{"compound": "4H-SiC", "space_group": "P63mc", "system": "Sc on Si's site, 4H polytype, charge -1, on the Si site with 4 C at 1.88 to 1.89 Å", "method": "DFT (r2SCAN)", "remark": "such values missed their lab check", "initial-state C 1s binding-energy shift from the perfect crystal (mean over 3 atoms 2.1 Å from the defect's centre, the lower in value of 2 sorts there) [eV]": -1.35, "initial-state C 1s binding-energy shift from the perfect crystal (one atom 2.1 Å from the defect's centre, the higher in value of 2 sorts there) [eV]": -1.25, "initial-state C 1s binding-energy shift from the perfect crystal (one atom 3.0 Å from the defect's centre) [eV]": -0.16}
{"compound": "TaN", "space_group": "P-6m2, no. 187", "system": "Pt_i center", "method": "PBEsol on r2SCAN geometries", "remark": "not checked against measurements; it pushes an atom of N off its site", "solution energy (against bulk Pt) [eV]": 12.09}
{"compound": "the reaction SiH3Cl* → SiH3* + Cl* on Si-terminated tetragonal MoSi2(112) precovered with 6.5 Br per nm²", "system": "1.24 nm² cell", "method": "RPBE//rev-vdW-DF2", "remark": "the surface itself rearranges; the layer rearranges into a higher form than its reference, and a lower one may exist; the layer has a lower arrangement that the search missed; the barrier may be too high, as the path starts above the reactants' lowest state", "reverse activation barrier from the separately adsorbed products [eV]": 1.80}
{"compound": "ScF3(100) at its fivefold site", "system": "ligand transfer F* + BCl3 → Cl* + BFCl2, which hands Cl to a top Sc atom (originally bonded to 5 F; already with 1 Cl in place of as many F), 1.62 nm² cell", "method": "r2SCAN+rVV10", "remark": "this method missed its lab check on barriers; a higher saddle may lie on the way; a lower path may exist; other bonds change too; the barrier may be largely the molecule's release from another site; the product has a lower form; the saddle covers only part of the step; the saddle may be that of another motion", "overall barrier (largest rise from any state to a later one, desorption included) [eV]": 1.46}
{"compound": "zinc-blende AlAs", "space_group": "F-43m, no. 216", "system": "(v_As–Be_Al) defect complex, charge 0, atom: Al with 3 As at 2.46 to 2.50 Å, 2.2 Å from the defect", "method": "HSE06 ΔSCF on r2SCAN geometries", "remark": "such values missed their lab check, which had only other elements; one k-point can split like atoms by about 0.3 eV", "core-level Al 2p binding-energy shift (relative to the perfect crystal) [eV]": 0.20}
{"compound": "pristine Cu2O(111)", "system": "B atom (in B2H6; bonded to 3 H, and to O of the surface) of reacted B2H6 (rearranged), surface coverage 0.81 nm⁻²", "method": "r2SCAN on r2SCAN+rVV10 geometries", "remark": "another termination may be more stable; the surface is metastable, as it has a lower form; includes a rearrangement of the slab; other products may be lower", "Bader charge of B (ground state) [e]": 1.94}
{"compound": "elementary step SiH2I2* → SiH2I* + I* on the Si termination of tetragonal WSi2(112) at 12.9 nm⁻² O precoverage", "system": "supercell area of 1.24 nm²", "method": "harmonic transition-state theory on optB88-vdW//rev-vdW-DF2", "remark": "the same calculation in rev-vdW-DF2 missed its lab check on clean surfaces' barriers; the surface itself rearranges; may include a further rebuilding of the surface; only an estimate, as no saddle converged", "log10 of the backward rate constant in s⁻¹ (300 °C, per site at unit coverages)": -1.9, "log10 of the reaction probability per collision from the gas (300 °C, if the layer doesn't block it)": -9.0}
{"compound": "(101) surface of α-cristobalite SiO2 with 4.9 Q³ silanols/nm²", "system": "band of the Si-O stretch of OH bonded to Si (mixed with the bend of OH bonded to Si; motion of the slab's own bonds; the higher in wavenumber of 2 such; 5 modes per cell) at the reacting site after the step O-MoOCl3* + H → O-MoOCl2* + HCl (earlier: MoOCl4 binds at O-H and loses Cl as HCl), 1.6 nm² surface cell", "method": "rev-vdW-DF2", "remark": "such values missed their lab check in r2SCAN+rVV10; the product may have lower forms", "harmonic wavenumber (intensity-weighted mean) [cm-1]": 945}
{"compound": "the aqueous cleavage of the Ge-Si bond of GeH2(OH)-SiH3 (a cluster model of SiGe) by HF2⁻ with NH4⁺", "system": "3 further explicit waters, etchant at 1 mol/L, its parts already together, direct path with no adduct", "method": "ωB97M-V/C-PCM//B3LYP-D4", "remark": "this method missed its lab check; the change with temperature is unreliable; ωB97M-V's barriers for Ge and SiGe are far above those from measured etch rates", "log10 of the Eyring rate per bond in s⁻¹ (80 °C, 1 mol/L of preassociated etchant)": -11.2}
{"compound": "polar orthorhombic (Pca21) ZrO2 with Y on 9.38% of the cation sites and V on 9.38% of the cation sites", "system": "stress-free, one quasi-random Zr26Y3V3O64 cell, uniform polarization reversal with the polar and spacer layers swapping roles", "method": "DFT (PBEsol)", "remark": "not checked against measurements; the polar phase is strongly distorted", "switching barrier [meV per formula unit]": 23.0, "energy of the reversed state relative to the start, with the dopants left in place [meV per formula unit]": 11.5, "spontaneous polarization (half the charge switched along c) [μC/cm²]": 41.4}
{"compound": "Sn replacing Ti at the (113) twin boundary of C54-type TiSi2", "system": "1.4 solute atoms per square nanometre, a-axis shortest, c-axis longest", "method": "r2SCAN + Landauer transport", "remark": "this method missed its lab check on pure metals' clean boundaries; may not be converged", "specific resistance added to the clean boundary's [fΩ m²]": 0.43, "specific resistance [fΩ m²]": 2.10, "mean electron reflection probability [%]": 55.8, "Landauer conductance per area [×10¹⁵ S/m²]": 0.2658}
{"compound": "HfO2", "space_group": "Pca2_1, no. 29", "system": "(Ti_Hf–Si_Hf) defect complex, charge -3, spin 3/2, about C1 symmetry, nucleus: Ti with 7 O at 2.19 to 2.40 Å, part of the defect and with the most spin", "method": "DD-PBE0 on HSE06 geometries", "remark": "not checked against measurements; a state with opposed spins is lower; the ground state is unsure; the electron may be partly the host's own", "quadrupole coupling eQVzz/h of ⁴⁷Ti [MHz]": -25.0}